Task: estimate the PBE result for Al4InN6Sc (space group Cm) (remark: doubtful: it includes the strain energy of another functional's geometry).
Answer: energy of mixing from InAl2N3 and ScAl2N3 in the Cm structure 0.773 meV/atom